Simulation summary

PtGaGe [No. 216] by r²SCAN => formation energy per atom -0.49 eV atom⁻¹
YBeAl3 [No. 107] by r²SCAN => crystal density 3.41 g/cm3, formation energy with respect to competing phases 44 meV/atom, cohesive energy 4.08 eV atom⁻¹, DOS at EF 0.25 per eV per atom
PtZnGe [P42/mmc] by PBEsol => net spin moment 0.00 μB/atom
Ag3AuS2 [No. 214] by r²SCAN => static k value 20.6